Simulation summary

Q: What does DFT (PBEsol) give for Na2YScSeS3 in Pm, monoclinic?
A: The hole conductivity effective mass (directional harmonic mean) is 0.480 m_e, the GH is 32.09 GPa, the E_Hill is 79.14 GPa, the maximum zone-centre vibrational frequency of the computational cell is 295.3 cm-1, the energy of mixing ΔE_mix (reference states: Na2YScSe4 and Na2YScS4, both in space group P2/m) is 1.850 meV atom⁻¹ and the isotropic Poisson ratio (VRH) is 0.233.

Q: What does DFT (PBEsol) give for BaMgS2O8 in R-3, rhombohedral (+2.4% biaxial strain in the (10-10) plane, other dimensions held) (remark: without LO-TO splitting)?
A: The highest-frequency Γ mode without LO–TO splitting is 1130 cm-1.

Task: estimate the hybrid DFT (HSE06) result for CdLa2N2 in I4/mmm, tetragonal.
Answer: density of states N(E) averaged over approximately EF ± 0.2 eV 0.222 states/eV per atom

Q: What does DFT (r2SCAN) give for CaGeF6 in Fm-3m, cubic?
A: The effective mass of electrons is 0.67 m_e.

Q: What does DFT (r2SCAN) give for BaMgPH in P63mc, hexagonal?
A: The effective mass of electrons is 0.42 m_e.

Task: estimate the rSCAN result for Al4NAs2Sb in I-4.
Answer: calculated band gap Eg 0.42 eV

Q: What does r2SCAN+D3(BJ) give for Al2SSe2 in Cc, monoclinic (+2% biaxial strain in the (010) plane)?
A: The εs is 8.1.

Q: What does hybrid DFT (HSE06) give for MgIr2ZnGa2 in P-3m1, trigonal?
A: The ΔEf is -0.43 eV per atom.

Q: What does PET-MAD-S 1.6 (machine-learned potential) give for HfTiMo2N4 in P2/m (remark: without LO-TO splitting)?
A: The highest-frequency Γ mode without LO–TO splitting is 576 cm-1.

Q: What does DFT (PBEsol) give for Al3NAs2 in I-4m2, tetragonal?
A: The frequency of the lowest Γ-point optical mode (negative values denote imaginary frequencies) is 78.83 cm-1, the directionally averaged lattice thermal conductivity κL at room temperature is 17.28 W/m-K, the κ_lat ⊥ c at room temperature is 20.47 W/m-K and the κl,avg (300 K, no isotope scattering) is 17.28 W/m-K.

Q: What does DFT (PBEsol) give for CsInBr3 in Imm2 (-1.5% biaxial strain in the (001) plane) (remark: without LO-TO splitting)?
A: The highest-frequency Γ mode without LO–TO splitting is 228 cm-1.

Q: What does PET-OMAD-S+D3(BJ) (machine-learned potential) give for RbBaSbCl6 in P312 (remark: doubtful: it relaxed to a cell whose proportions differ from the given one's by over 8%)?
A: The stiffness matrix element C44 is 4.27 GPa, the isotropic Poisson ratio (VRH) is 0.382, the polycrystalline P-wave velocity is 2.615 km s⁻¹, the transverse acoustic velocity vT in polycrystalline form is 1.142 km s⁻¹ and the Debye temperature derived from elastic moduli is 118.8 K.

Task: estimate the hybrid DFT (HSE06) result for Li2CdSiSe2STe in Cm, monoclinic.
Answer: calculated band gap Eg 2.54 eV

Task: estimate the hybrid DFT (HSE06) result for BaMg3S4 in P63/mmc, hexagonal.
Answer: calculated smallest valence-to-conduction band gap at the same k-point 3.030 eV

Task: estimate the r2SCAN+D3(BJ) result for In2Ga2AsP3 in C2, monoclinic.
Answer: ΔEf -0.42 eV per atom

Task: estimate the r2SCAN+D3(BJ) result for Y3Ag2Ga in P4/mmm, tetragonal.
Answer: density of states N(E) averaged over approximately EF ± 0.2 eV 0.547 states/eV per atom